First-principles data

Calculations on HfTi3MoS10 (space group P3m1, no. 156) (fixed HfTi3MoSe10 cell) with PBEsol+DMFT yield a largest lasting moment of a d shell in the paramagnet of 0.423 μB, a largest instantaneous moment of a d shell of 1.914 μB and a mass enhancement of the quasiparticles of 1.391.
With PET-OMat-S (machine-learned potential), we obtain for Zr3O (space group R-3c) (+2.25% uniaxial strain along [11-20]) an energy relative to the unstrained cell of 3.448 meV/atom and a uniaxial stress, positive in tension of 2.736 GPa.
With r2SCAN-L, we obtain for TiCoPtAl (space group Pmma, no. 51) (remark: doubtful: it includes the strain energy of another functional's geometry) a formation energy of -0.6 eV per atom.
With MACE-MPA-0 (machine-learned potential), we obtain for Ni3Au3Ga2 (space group Pmmm, no. 47) (remark: without LO-TO splitting) a highest zone-center phonon frequency of 196 cm⁻¹.
With v2-sregTM, we obtain for TiCr2NbO8 (space group C222, no. 21) (pressure: 3 GPa) a net magnetic moment of 0.4 μB per atom.
Calculations on PbMoSe4 (space group P-1) with r2SCAN meta-GGA (remark: without LO-TO splitting) yield a highest zone-center phonon frequency of 327 cm⁻¹.
Calculations on Zr5W3 (space group P4/mmm, no. 123) with SevenNet-l3i5 (machine-learned potential) (remark: doubtful: it relaxed to a cell whose proportions differ from the given one's by over 8%) yield a bulk modulus of 119 GPa.
With MACE-MPA-0 (machine-learned potential), we obtain for Mn3P (space group Cmcm, no. 63) (uniaxially strained by -2.4% along [010]) an energy relative to the unstrained cell of 4.938 meV/atom and a uniaxial stress, positive in tension of -5.655 GPa.
As measured, unstrained KAlSiO4 (kaliophilite) has a refractive index of 1.532 (at 589 nm). With r2SCAN0, we obtain for KAlSiO4 (space group I-4, no. 82) ((001) plane strained biaxially by -1%) an onset of strong absorption (10 per μm) of 9.255 eV, a reflectance at 589 nm of 3.490 %, a refractive index at 589 nm of 1.460, an extinction coefficient at 589 nm of 0.000, a refractive index at 193 nm of 1.542 and an extinction coefficient at 193 nm of 0.000.
Calculations on Hf2NbNi4Ge4 (space group Immm, no. 71) with DFT (PBEsol) yield an elastic Debye temperature of 401.2 K.
Calculations on WAu4 (space group I4/m, no. 87) with r2SCAN meta-GGA yield a bulk modulus of 189 GPa.
Calculations on GaAl2P3 (space group Cc, no. 9) (uniaxially strained by -1% along [100]) with DFT (PBEsol) yield a hole mass (harmonic mean over directions) of 0.324 m_e, an energy relative to the unstrained cell of 0.841 meV/atom and a uniaxial stress, positive in tension of -1.271 GPa.
Calculations on HfTiAg (space group I4mm, no. 107) with r2SCAN meta-GGA yield a formation energy of -0.1 eV per atom.
Calculations on SF6 (sulphur hexafluoride) (space group Im-3m, no. 229) (pressure: 6 GPa) with MN15-L yield a mean electron effective mass of 0.62 electron masses.
Calculations on CaB4O7 (calcium tetraborate) (space group Cmcm, no. 63) with HSE06+BSE yield a binding energy of the lowest direct exciton of 1.056 eV and a refractive index at 589 nm with excitons of 1.784.
With MACE-MPA-0 (machine-learned potential), we obtain for Y4Si5Ge (space group C2/m, no. 12) (uniaxially strained by +0.5% along [001]) an energy relative to the unstrained cell of 0.179 meV/atom and a uniaxial stress, positive in tension of 0.558 GPa.
Calculations on YCrPd6 (space group P4/mmm, no. 123) with DFT (PBEsol) (remark: not the ground state) yield a lowest optical phonon at the zone centre (negative if imaginary) of 100.2 cm⁻¹.
With r2SCAN+D3(BJ), we obtain for C5N4 (space group R3c, no. 161) an onset of strong absorption (10 per μm) of 6.425 eV, a reflectance at 589 nm of 7.657 %, a refractive index at 589 nm of 1.765, an extinction coefficient at 589 nm of 0.000, a refractive index at 193 nm of 2.677 and an extinction coefficient at 193 nm of 0.143.
With DFT (PBEsol), we obtain for MgCuSTe (space group P4/mmm, no. 123) (pressure: 4.5 GPa) (remark: doubtful) a reflectance at 589 nm of 14.45 %.
With DFT (PBEsol), we obtain for Fe2NiZnN (space group P4/mmm, no. 123) a transverse speed of sound in a polycrystal of 3.451 km/s and an elastic Debye temperature of 525.6 K.
With SCAN, we obtain for PbHfSe3 (space group Amm2, no. 38) a volume of 29 Å³ per atom.
Calculations on Pb3Cd2S3Te2 (space group R3m, no. 160) with DFT (PBEsol) yield a volume of 26 Å³ per atom.
With HSE06 hybrid DFT, we obtain for BaSrCo4O8 (space group P-31m, no. 162) (remark: not the ground state; doubtful: the run may have ended in a false, metastable or unconverged electronic or spin state) a largest spin moment on one atom of 2.081 μB.
Calculations on C20H14N2O8 (space group P-1, no. 2) (pressure: 2 GPa) with r2SCAN+D3(BJ) yield a lowest optical phonon at the zone centre (negative if imaginary) of 55.44 cm⁻¹.